First-principles data

Task: estimate the PBEsol result for Cd2SnGeO6 (R3, no. 146).
Answer: CBM effective mass 0.15 m_0

Task: estimate the r²SCAN result for CaMgGe (F-43m, no. 216).
Answer: CBM effective mass 0.35 m_0